r2SCAN gives epsilon-Cu3Sn (Pmmn) (+1.2% uniaxial strain along [010]) a longest Cu bond length in the first coordination shell of 2.968 angstrom and an average transverse strain of -0.411 %. r2SCAN gives Ni2AgCu5 (C2/m) (+2% uniaxial strain along [001]) a longest Cu bond length in the first coordination shell of 2.672 angstrom and an average transverse strain of -0.630 %. r2SCAN predicts that Al3Cu12Ti (Fmm2) has a longest Cu bond length in the first coordination shell of 2.652 angstrom. r2SCAN gives epsilon1-Cu3Ge (Pmmn) (+1% uniaxial strain along [100]) a longest Cu bond length in the first coordination shell of 2.658 angstrom and an average transverse strain of -0.332 %. r2SCAN predicts that Al5Cu2Ir2Ni (Cm) (-3% biaxial strain in the (010) plane) has a longest Cu bond length in the first coordination shell of 2.752 angstrom and a strain perpendicular to the (010) plane of 1.697 %. r2SCAN predicts that Ba2Cu3FeGa10 (Cm) (at 7.5 GPa) has a longest Cu bond length in the first coordination shell of 2.570 angstrom and a relative volume change of -8.746 %. r2SCAN predicts that Cu3InSn3Bi (Pmm2) (at 4.5 GPa) has a longest Cu bond length in the first coordination shell of 2.808 angstrom and a relative volume change of -6.992 %. HSE06 predicts that Cu2Se2TeTi (Imm2) (+1.5% biaxial strain in the (001) plane) has a longest Cu bond length in the first coordination shell of 2.655 angstrom and a strain perpendicular to the (001) plane of -1.931 %. r2SCAN predicts that AlCu4InS6 (Cm) (-1% uniaxial strain along [001]) has a longest Cu bond length in the first coordination shell of 2.347 angstrom and an average transverse strain of 0.343 %. HSE06 gives Cu2GeS3TeZn (P1) a longest Cu bond length in the first coordination shell of 2.591 angstrom. r2SCAN predicts that CuSb3Sn2 (Cm) (-1% biaxial strain in the (001) plane) has a longest Cu bond length in the first coordination shell of 2.562 angstrom and a strain perpendicular to the (001) plane of 0.638 %. r2SCAN gives Cu2HgS2Se2Sn (Fmm2) (+1.6% biaxial strain in the (001) plane) a longest Cu bond length in the first coordination shell of 2.442 angstrom and a strain perpendicular to the (001) plane of -2.131 %. r2SCAN gives Cu7Pd3 (C2/m) (+2.4% uniaxial strain along [001]) a longest Cu bond length in the first coordination shell of 2.723 angstrom and an average transverse strain of -0.803 %. r2SCAN predicts that CuOSc3 (Cmcm) has a longest Cu bond length in the first coordination shell of 3.003 angstrom. r2SCAN predicts that C2CuN3 (Pnma) (-2% biaxial strain in the (001) plane) has a longest Cu bond length in the first coordination shell of 1.816 angstrom. r2SCAN predicts that Au3Cu (Pmmn) (+1.6% biaxial strain in the (001) plane) has a longest Cu bond length in the first coordination shell of 2.897 angstrom and a strain perpendicular to the (001) plane of -2.034 %. HSE06+D3 predicts that C8H20Cu2I2N4S4 (P-1) (at 2 GPa) has a longest Cu bond length in the first coordination shell of 2.281 angstrom and a relative volume change of -11.21 %. r2SCAN gives Cu5Ge (C2/m) (-1.2% biaxial strain in the (100) plane) a longest Cu bond length in the first coordination shell of 2.600 angstrom and a strain perpendicular to the (100) plane of 1.136 %. r2SCAN predicts that orthorhombic CuO2Sr (at 15 GPa) has a longest Cu bond length in the first coordination shell of 1.917 angstrom and a relative volume change of -11.92 %. PBEsol predicts that Cu3FeHf4 (Pmmm) (+2.4% biaxial strain in the (001) plane) has a longest Cu bond length in the first coordination shell of 3.216 angstrom and a strain perpendicular to the (001) plane of -2.229 %. r2SCAN gives CuNi3V4 (Fmm2) (-1.5% biaxial strain in the (001) plane) a longest Cu bond length in the first coordination shell of 2.682 angstrom and a strain perpendicular to the (001) plane of 1.317 %. r2SCAN gives Fr3RbCu4 (Pmmm) (-0.5% biaxial strain in the (001) plane) a longest Cu bond length in the first coordination shell of 4.407 angstrom. r2SCAN predicts that CuF6Sr2 (Cmce) (-0.5% uniaxial strain along [100]) has a longest Cu bond length in the first coordination shell of 1.892 angstrom and an average transverse strain of 0.175 %. r2SCAN predicts that BaCu4Se3 (Cmcm) (-1.5% biaxial strain in the (100) plane) has a longest Cu bond length in the first coordination shell of 2.847 angstrom and a strain perpendicular to the (100) plane of 1.123 %.